DFT results

Q: What does DD-PBE0 on r2SCAN geometries give for a single interstitial Ru atom in a-ZrO<sub>2</sub> (charge +4, Fermi level at mid-gap, mean over cells' lowest sites) (remark: not checked against measurements; a learned potential made the glass)?
A: The formation energy with μ_Ru set to the energy of an isolated Ru atom is -3.76 eV.

Task: estimate the r²SCAN result for O trapped at a vacancy of N in titanium(III) nitride (TiN) in Fm-3m, cubic (O next to 6 Ti, including the vacancy's formation, O taken from O2 gas, removed N referred to the pure element) (remark: not checked against measurements).
Answer: solution energy without ZPE correction -1.62 eV and dissolution energy including zero-point vibrational energy -1.60 eV

Q: What does PBEsol on rescaled r2SCAN geometries give for C trapped at a vacancy of Ni in trinickel aluminide (Ni<sub>3</sub>Al) in Pm-3m, cubic (C next to 5 Ni, including the vacancy's formation, C taken from CH4 with release of H2, removed Ni referred to the pure element) (remark: not checked against measurements; run without spin, though r2SCAN would give the crystal moments)?
A: The solution energy without ZPE correction is 2.36 eV and the heat of solution with the ZPE correction calculated in r2SCAN is 1.83 eV.

Task: estimate the r²SCAN result for substitutional ruthenium on the carbon site (Ru<sub>C</sub>) in molybdenum hemicarbide (Mo<sub>2</sub>C) in Pbcn, orthorhombic (remark: not checked against measurements).
Answer: E<sub>sol</sub>(Ru), μ_Ru = E<sub>bulk</sub>(Ru), μ<sub>C</sub> = E(diamond) 5.04 eV